compound  system  method  Au–S nearest-neighbour bond length for charge -1 [Å]  Au displacement from the ideal lattice site, charge state -1 [Å]
B1 PbS  lead-site gold (Au_Pb)  r2SCAN+rVV10  2.33  1.42